Computed values

HSE06 predicts that a neutral vacancy on the Mg sublattice (next to 2 Ga and 10 Mg) in Mg$_{14}$GaSn (space group P$\bar{6}$m2) (32-atom cell, from the pure elements) (remark: doubtful: it includes the strain energy of another functional's geometry) has an energy of formation of 0.66 eV.

HSE06 gives a neutral vacancy on the Ir sublattice (site 1 of 3) in RuIr$_5$ (space group Cmmm) (36-atom cell, Ru-rich) (remark: doubtful: it includes the strain energy of another functional's geometry) an energy of formation of 3.15 eV.

r2SCAN gives neutral antisite Au on the Pd sublattice (site 2 of 4) in CrPd$_9$Au$_2$ (space group P4/mmm) (24-atom cell, from the pure elements) (remark: not the ground state; doubtful: it includes the strain energy of another functional's geometry) an energy of formation of 0.06 eV.

PBEsol gives a neutral vacancy on the Ge sublattice (site 6 of 6) in Sn$_3$Ge$_7$Si$_2$ (space group C2) (36-atom cell, from the pure elements) an energy of formation of 2.30 eV.

PBEsol gives a neutral vacancy on the Pd sublattice in PdZn$_5$ (space group P$\bar{6}$2m) (36-atom cell, Pd-rich) an energy of formation of 2.00 eV.

HSE06 predicts that a neutral copper interstitial defect (Cu_i) in CsIrS2 (space group P6_3/mmc, no. 194) (32-atom cell, from the pure elements) (remark: doubtful: it includes the strain energy of another functional's geometry) has an energy of formation of 3.23 eV.

PET-OMat-S (machine-learned potential) predicts that a neutral Ag vacancy (next to 12 Ag) in CrAg7 (space group Fm-3m) (32-atom cell, Cr-rich) has an energy of formation of 0.96 eV.

PBEsol gives a neutral vacancy on the Ce sublattice in CeNi$_2$P$_2$ (space group I4/mmm) (25-atom cell, from the pure elements) an energy of formation of 4.04 eV.

rev-vdW-DF2 predicts that a neutral vacancy on the Nb sublattice in TiNbWN$_3$ (space group P$\bar{6}$) (36-atom cell, from the pure elements) (remark: doubtful: it includes the strain energy of another functional's geometry) has an energy of formation of 3.42 eV.

r2SCAN+SOC gives neutral antisite Ga on the Sb sublattice in Ti$_7$Nb$_3$Ga$_3$Sb$_3$ (space group P$\bar{6}$2m) (32-atom cell, from the pure elements) (remark: doubtful: it includes the strain energy of another functional's geometry) an energy of formation of 0.09 eV.

r2SCAN+SOC gives a neutral Cu interstitial defect in ordered GaAs$_{0.25}$Sb$_{0.75}$ (space group P$\bar{4}$m2) (32-atom cell, from the pure elements) (remark: doubtful: it includes the strain energy of another functional's geometry) an energy of formation of 1.75 eV.

r2SCAN predicts that neutral antisite Zr on the Sb sublattice in Sc$_3$ZrSb$_2$ (space group P$\bar{4}$m2) (24-atom cell, from the pure elements) has an energy of formation of 4.20 eV.

HSE06 predicts that a neutral Sc vacancy (14-fold site) in Sc5Ge2Te2 (space group Cmce) (36-atom cell, from the pure elements) (remark: doubtful: it includes the strain energy of another functional's geometry) has an energy of formation of 1.34 eV.

GAM predicts that a neutral Zn interstitial in SrZn3Sb3 (space group R-3) (28-atom cell, from the pure elements) (remark: doubtful: it includes the strain energy of another functional's geometry) has an energy of formation of 0.33 eV.

MS2 gives a neutral vacancy on the Sn sublattice (6-fold site) in Sn$_3$O$_4$ (space group Pbam) (42-atom cell, Sn-rich) (remark: doubtful: it includes the strain energy of another functional's geometry) an energy of formation of 3.73 eV.

PET-OMat-S (machine-learned potential) predicts that neutral antisite Y on the Mg sublattice (next to 4 Mg and 4 Y) in Mg$_2$YAu (space group F$\bar{4}$3m) (32-atom cell, from the pure elements) has an energy of formation of 0.91 eV.